HISS predicts that Ta substituting for Zr (site 2 of 2) in Y4Zr3O12 (P-1) (1 in 6) has a calculated widest band gap in the vicinity of the Fermi level of 4.504 eV, a calculated gap between the highest occupied and lowest unoccupied levels of 2.181 eV, a net μ_spin per cell of 1 μ_B and a max. atomic spin moment m_s of 0.455 μ_B. B3LYP predicts that a Ga_Cu center in delafossite LaCuO2 (1/8 substitution) has a calculated widest band gap in the vicinity of the Fermi level of 2.551 eV and a calculated gap between the highest occupied and lowest unoccupied levels of 2.551 eV. M05-2X predicts that a Se_Cl center (2-fold site) in tetragonal cesium strontium chloride (1/18 substitution) (remark: doubtful) has a calculated widest band gap in the vicinity of the Fermi level of 4.468 eV. HSE gives a Ca_Sr center in Sr2AgAuO4 (C2/m) (1/6 substitution) a calculated widest band gap in the vicinity of the Fermi level of 2.601 eV and a calculated gap between the highest occupied and lowest unoccupied levels of 2.601 eV.